DFT results

formula & system & method & remark & net Mo growth per cycle (100 °C) [atoms/nm²] & net Mo growth per cycle (200 °C) [atoms/nm²] \\
\hline
thermal ALD of Mo on Mo(110) from Mo(PhEt)2, then H2 & doses: 10 Pa for 2 s then 100 Pa for 10 s, with 5 s purges, PhEt: ethylbenzene & a mean-field microkinetic model on optB88-vdW//rev-vdW-DF2 (worse than guessing on published processes) & this model missed its lab check; the model has no sink for the precursor's carbon, so any that stays limits growth; no growth of Mo, with solid MoC favoured; that may be false, as this functional puts deposition too far uphill & 0.00 & 0.00 \\